When the band of the O-H stretch of OH bonded to Si (one mode per cell) at the reacting site after the step Ge-O-H* + HfCl4 → Ge-O-HfCl3* + HCl (earlier: GeCl4 binds at O-H and loses Cl as HCl, then H2O replaces the grafted group's Cl with OH, releasing HCl (three times)) on hydroxylated α-cristobalite SiO2(101) (single silanols, 4.9 OH/nm²) (in-plane cell area of 1.6 nm²) is calculated with DFT (PBEsol) (remark: such values missed their lab check in r2SCAN+rVV10; the product may have lower forms), the harmonic vibrational frequency is 3641 1/cm. We ran r2SCAN+rVV10 on a gain peak (mostly the symmetric C-H stretch of CH3 bonded to Si) in the infrared difference spectrum (after less before, reacting groups only, field normal to the surface, 20 cm-1 line width) of the step N-H* + SiMe3(NMe2) → N-SiMe3* + HNMe2 on amorphous Si3N4 with 4.3 NH2 and 4.3 NH per nm² (1.2 nm² cell) (remark: such values missed their lab check in r2SCAN+rVV10; one small patch, and a learned potential made the glass; the product may have lower forms) and found that its harmonic vibrational frequency is 3005 1/cm. When the band of the symmetric Ge-H stretch of GeH2 bonded to Ge and Si (one mode per cell) at the reacting site after the step Ge2H6(g) → Ge2H5* + H* (at the two atoms of one dimer (bare Si and bare Si)) on otherwise H-terminated Si(001)-2×1 (in-plane cell area of 2.4 nm²) is calculated with r2SCAN+rVV10 (remark: the product may have lower forms), the harmonic vibrational frequency is 2088 1/cm, the Morse-estimated fundamental ν01 is 2009 1/cm and the harmonic frequency with H replaced by D is 1484 1/cm.